Simulation summary

DFT (LDA) run on PtIr(001) (No. 141), 15.5 Å film finished: electron work function = 6.00 eV
BLYP run on CdPb2SeTe2(11-20) (No. 156), 10.9 Å film finished: calculated electronic band gap = 1.07 eV
HISS run on AlPd2LaMg(100) (No. 129), 10.7 Å film finished: calculated electronic band gap = 0.00 eV
DD-RSH-CAM run on HgB2SnO6 (R-3), neutral B vacancy, 40-atom cell finished: calculated E_gap (HOMO-LUMO) = 4.396 eV, net magnetic moment of the simulation cell (spin only) = 3 μB, maximum atom-resolved spin moment = 0.814 μB
DFT (PBEsol) run on ScTe (No. 194) finished: electronic density of states near the Fermi level (within about 0.4 eV) = 0.623 states/eV per atom
SevenNet-0 (machine-learned potential) run on BiSc5Se4 (No. 71), neutral Sc monovacancy (VSc) (site 2 of 3), 30-atom cell, from the pure elements finished: E_form = 0.65 eV
hybrid DFT (HSE06) run on SnAgBaNaS4 (No. 82), neutral Sn monovacancy (VSn), 32-atom cell, from the pure elements (remark: doubtful: it includes the strain energy of another functional's geometry) finished: E_form = 6.09 eV
hybrid DFT (HSE06) run on Ga2CaSr2Ge2(010) (No. 71), 4.6 Å film finished: calculated electronic band gap = 0.00 eV
r2SCAN+SOC run on NbHfCN (No. 156) (remark: doubtful: it includes the strain energy of another functional's geometry) finished: ΔEf = -1.21 eV/atom
rev-vdW-DF2 run on In3Pt2 (No. 164), Pb replacing In (PbIn) (6-fold site), 1 in 18 finished: electronic density of states near the Fermi level (within about 0.4 eV) = 0.283 states/eV per atom
hybrid DFT (HSE06) run on PdSe2, (11-20) thin film, about 8 Å thick finished: electron work function = 4.88 eV
DFT (r2SCAN) run on CaRhSiN (P4/nmm), (100) surface, 5.8 Å film (remark: doubtful) finished: electron work function = 3.70 eV
DFT (r2SCAN) run on Sr2Ag (C2/m), Ba substituting for Sr (3-fold site), 1 in 24 finished: cell parameter a = 14.41 Å, unit cell dimension b = 4.366 Å, c-axis length = 9.617 Å, average bond length at the dopant site (3 nearest neighbors) = 3.427 Å, volume change per atom = 0.724 %
DFT (r2SCAN) run on Zr5Ti3N8 (Cmm2), Ta substituting for Zr (site 1 of 4), 1 in 10 finished: substitution energy E_sub = 1.46 eV
hybrid DFT (HSE06) run on Sc2Y2Ge2N (No. 139), neutral C interstitial (C(i)), 35-atom cell, from the pure elements (remark: doubtful: it includes the strain energy of another functional's geometry) finished: E_form = 1.01 eV
hybrid DFT (HSE06) run on Ru3TaGe2, (101) thin film, about 11 Å thick (on the ordered crystal's own axes), with Pd for the outermost Ru finished: electron work function = 4.76 eV